GW (G0W0 from LDA) run on CsBaI3 (space group Pm-3m) finished: theoretical Eg (direct) = 5.423 eV
HSE06@PBE run on PbSiCl6 (space group C2), -2.4% uniaxial strain along [100] finished: theoretical Eg (direct) = 4.728 eV